First-principles data

crystal & theory & distance between the newly bonded Mo and Si atoms in the first product [Å] & Mayer bond order of the new Mo-Si bond in the first product & first product's Hirshfeld charge on molybdenum [e] & Si–H internuclear separation for the new bond in the second-listed product [Å] & MBO of the newly formed Si–H bond in product 2 & Hirshfeld charge on Si in the second product [e] \\
\hline
gas-phase silylation MoH2Cp2 + Si2Cl6 → MoH(SiCl3)Cp2 + SiHCl3 & ωB97X-D3(BJ) & 2.45 & 0.93 & 0.32 & 1.47 & 0.94 & 0.35 \\